Computed values

rev-vdW-DF2 predicts that solid Fe2(C4H8Se2)(CO)6 (C4H8Se2 has SMILES CC(C[Se-])C[Se-]) (Pnma molecular crystal, 4 f.u. per primitive cell) (remark: this method missed its lab check on differences between like compounds; melting and decomposition are ignored; this method overstates metal-organics' vapor pressures, on average over tenfold; this functional's sublimation energies depend on the pseudopotentials) has a log10 of the vapor pressure in Pa (25 °C) of -1.0, a log10 of the vapor pressure in Pa (50 °C) of 0.4, a log10 of the vapor pressure in Pa (100 °C) of 2.6, a log10 of the vapor pressure in Pa (150 °C) of 4.2 and a sublimation temperature at a vapor pressure of 1 Torr of 362 K.
r2SCAN-D4//rev-vdW-DF2 gives solid Cr(C6H7N)(CO)3 (C6H7N has SMILES Nc1ccccc1) (molecular crystal, SG P1̄, 2 f.u./primitive cell) (remark: the same calculation in rev-vdW-DF2 missed its lab check on differences between like compounds; melting and decomposition are ignored; this method overstates metal-organics' vapor pressures, on average over tenfold) a log10 of the vapor pressure in Pa (25 °C) of -4.6, a log10 of the vapor pressure in Pa (125 °C) of 0.6, a log10 of the vapor pressure in Pa (175 °C) of 2.3, a log10 of the vapor pressure in Pa (225 °C) of 3.6 and a sublimation temperature at a vapor pressure of 1 Torr of 444 K.
PBE0-D4//rev-vdW-DF2 gives solid Ti(C5H4tBu)2Cl2 (molecular crystal, space group P212121, 4 formula units per primitive cell) (remark: the same calculation in rev-vdW-DF2 missed its lab check on differences between like compounds; melting and decomposition are ignored; this method overstates metal-organics' vapor pressures, on average over tenfold) a log10 of the vapor pressure in Pa (25 °C) of -4.4, a log10 of the vapor pressure in Pa (200 °C) of 3.3, a log10 of the vapor pressure in Pa (250 °C) of 4.5, a log10 of the vapor pressure in Pa (300 °C) of 5.5 and a sublimation temperature at a vapor pressure of 1 Torr of 435 K.
PBE0-D4//rev-vdW-DF2 gives solid-phase BiBr₃ (layered C2/m phase, primitive cell with Z = 2) (remark: the same calculation in rev-vdW-DF2 missed its lab check on differences between like compounds; melting and decomposition are ignored) a log10 of the vapor pressure in Pa (25 °C) of -9.3, a log10 of the vapor pressure in Pa (250 °C) of 0.8, a log10 of the vapor pressure in Pa (300 °C) of 2.0, a log10 of the vapor pressure in Pa (350 °C) of 2.9 and a sublimation temperature at a vapor pressure of 1 Torr of 581 K.
rev-vdW-DF2 predicts that solid Mn(C4H11NO)(acac)2 (C4H11NO has SMILES CN(C)CCO) (molecular crystal, SG P1̄, 2 f.u./primitive cell) (remark: this method missed its lab check on differences between like compounds; melting and decomposition are ignored; this method overstates metal-organics' vapor pressures, on average over tenfold; this functional's sublimation energies depend on the pseudopotentials) has a log10 of the vapor pressure in Pa (25 °C) of -6.9, a log10 of the vapor pressure in Pa (125 °C) of -0.4, a log10 of the vapor pressure in Pa (175 °C) of 1.8, a log10 of the vapor pressure in Pa (225 °C) of 3.5 and a sublimation temperature at a vapor pressure of 1 Torr of 457 K.
r2SCAN-D4//rev-vdW-DF2 predicts that solid In3(C2H6Sb)3(Me)6 (C2H6Sb has SMILES [CH3][Sb-][CH3]) (molecular crystal, SG P21/c, 4 f.u./primitive cell) (remark: the same calculation in rev-vdW-DF2 missed its lab check on differences between like compounds; melting and decomposition are ignored; this method overstates metal-organics' vapor pressures, on average over tenfold; a very soft mode may overstate the entropy and pressure) has a log10 of the vapor pressure in Pa (25 °C) of -1.8 and a log10 of the vapor pressure in Pa (50 °C) of 0.1.
rev-vdW-DF2 gives solid-phase FeRu₂(CO)₁₂ (molecular crystal, space group Aea2, 4 formula units per primitive cell) (remark: this method missed its lab check on differences between like compounds; melting and decomposition are ignored; this method overstates metal-organics' vapor pressures, on average over tenfold; a very soft mode may overstate the entropy and pressure; this functional's sublimation energies depend on the pseudopotentials) a log10 of the vapor pressure in Pa (0 °C) of -0.3, a log10 of the vapor pressure in Pa (25 °C) of 1.3, a log10 of the vapor pressure in Pa (50 °C) of 2.7, a log10 of the vapor pressure in Pa (100 °C) of 4.8 and a sublimation temperature at a vapor pressure of 1 Torr of 313 K.
rev-vdW-DF2 gives solid Ag3(C5HF6N2)3 (C5HF6N2 has SMILES FC(F)(F)c1cc(C(F)(F)F)[n-]n1) (molecular crystal, sp. gr. P1̄, Z_prim = 2, one ordered configuration of the disordered crystal) (remark: this method missed its lab check on differences between like compounds; melting and decomposition are ignored; this method overstates metal-organics' vapor pressures, on average over tenfold; a very soft mode may overstate the entropy and pressure; this functional's sublimation energies depend on the pseudopotentials) a log10 of the vapor pressure in Pa (25 °C) of -5.7, a log10 of the vapor pressure in Pa (100 °C) of -0.2, a log10 of the vapor pressure in Pa (150 °C) of 2.4, a log10 of the vapor pressure in Pa (200 °C) of 4.4 and a sublimation temperature at a vapor pressure of 1 Torr of 417 K.
rev-vdW-DF2 gives solid Hf2(C6H15NSi)2(NMe2)4 (C6H15NSi has SMILES CC(C)(C)[Si](C)(C)[N-2]) (molecular crystal, space group P21/c, 2 formula units per primitive cell) (remark: this method missed its lab check on differences between like compounds; melting and decomposition are ignored; this method overstates metal-organics' vapor pressures, on average over tenfold; this functional's sublimation energies depend on the pseudopotentials) a log10 of the vapor pressure in Pa (25 °C) of -6.3, a log10 of the vapor pressure in Pa (125 °C) of 0.4, a log10 of the vapor pressure in Pa (175 °C) of 2.6, a log10 of the vapor pressure in Pa (225 °C) of 4.3 and a sublimation temperature at a vapor pressure of 1 Torr of 437 K.
r2SCAN-D4//rev-vdW-DF2 predicts that solid Ga(CH2SiMe3)3 (CH2SiMe3 has SMILES C[Si](C)(C)[CH2-]) (molecular solid in P1̄, primitive cell of 2 formula units, assumed to pack like the corresponding indium compound) (remark: the same calculation in rev-vdW-DF2 missed its lab check on differences between like compounds; melting and decomposition are ignored; this method overstates metal-organics' vapor pressures, on average over tenfold) has a log10 of the vapor pressure in Pa (0 °C) of 2.0, a log10 of the vapor pressure in Pa (25 °C) of 3.5, a log10 of the vapor pressure in Pa (50 °C) of 4.7, a log10 of the vapor pressure in Pa (100 °C) of 6.7 and a sublimation temperature at a vapor pressure of 1 Torr of 275 K.
PBE0-D4//rev-vdW-DF2 gives solid Ga2(C6H14NO)2(Me)4 (C6H14NO has SMILES CC(C)N([O-])C(C)C) (1-formula-unit primitive cell of a hypothetical P1̄ molecular crystal, packed as in the analogous Al compound) (remark: the same calculation in rev-vdW-DF2 missed its lab check on differences between like compounds; melting and decomposition are ignored; this method overstates metal-organics' vapor pressures, on average over tenfold) a log10 of the vapor pressure in Pa (25 °C) of -1.0, a log10 of the vapor pressure in Pa (100 °C) of 2.7, a log10 of the vapor pressure in Pa (150 °C) of 4.5, a log10 of the vapor pressure in Pa (200 °C) of 5.9 and a sublimation temperature at a vapor pressure of 1 Torr of 359 K.
rev-vdW-DF2 gives solid Zn4(C5H9O)4(Et)4 (C5H9O has SMILES [O-]CC1CCC1) (molecular crystal, space group I41/a, 2 formula units per primitive cell) (remark: this method missed its lab check on differences between like compounds; melting and decomposition are ignored; this method overstates metal-organics' vapor pressures, on average over tenfold; this functional's sublimation energies depend on the pseudopotentials) a log10 of the vapor pressure in Pa (25 °C) of -9.0, a log10 of the vapor pressure in Pa (175 °C) of -0.1, a log10 of the vapor pressure in Pa (225 °C) of 1.9, a log10 of the vapor pressure in Pa (275 °C) of 3.6 and a sublimation temperature at a vapor pressure of 1 Torr of 505 K.
rev-vdW-DF2 gives solid C4N4S4Si (SMILES S=C=N[Si](N=C=S)(N=C=S)N=C=S) (molecular crystal, SG I41/a, 8 f.u./primitive cell) (remark: this method missed its lab check on differences between like compounds; melting and decomposition are ignored; a very soft mode may overstate the entropy and pressure; this functional's sublimation energies depend on the pseudopotentials) a log10 of the vapor pressure in Pa (25 °C) of -0.1, a log10 of the vapor pressure in Pa (75 °C) of 2.6, a log10 of the vapor pressure in Pa (125 °C) of 4.6 and a sublimation temperature at a vapor pressure of 1 Torr of 339 K.
r2SCAN-D4//rev-vdW-DF2 gives solid In2(C4H7O3)2(Me)4 (C4H7O3 has SMILES COC(=O)C(C)[O-]) (molecular crystal, space group P21) (remark: the same calculation in rev-vdW-DF2 missed its lab check on differences between like compounds; melting and decomposition are ignored; this method overstates metal-organics' vapor pressures, on average over tenfold) a log10 of the vapor pressure in Pa (25 °C) of -1.2, a log10 of the vapor pressure in Pa (50 °C) of 0.5, a log10 of the vapor pressure in Pa (100 °C) of 3.1, a log10 of the vapor pressure in Pa (150 °C) of 5.1 and a sublimation temperature at a vapor pressure of 1 Torr of 353 K.
rev-vdW-DF2 predicts that solid Tl(acac) (molecular crystal, space group Iba2, 4 formula units per primitive cell) (remark: this method missed its lab check on differences between like compounds; melting and decomposition are ignored; this method overstates metal-organics' vapor pressures, on average over tenfold; the molecule's bonding changes as it leaves the crystal; this functional's sublimation energies depend on the pseudopotentials) has a log10 of the vapor pressure in Pa (25 °C) of -1.9, a log10 of the vapor pressure in Pa (75 °C) of 0.6, a log10 of the vapor pressure in Pa (125 °C) of 2.4, a log10 of the vapor pressure in Pa (175 °C) of 3.8 and a sublimation temperature at a vapor pressure of 1 Torr of 390 K.
PBE0-D4//rev-vdW-DF2 predicts that solid Sn(C6H11S)4 (C6H11S has SMILES [S-]C1CCCCC1) (molecular crystal, space group P42/n, 2 formula units per primitive cell) (remark: the same calculation in rev-vdW-DF2 missed its lab check on differences between like compounds; melting and decomposition are ignored; this method overstates metal-organics' vapor pressures, on average over tenfold; a very soft mode may overstate the entropy and pressure) has a log10 of the vapor pressure in Pa (175 °C) of 3.5.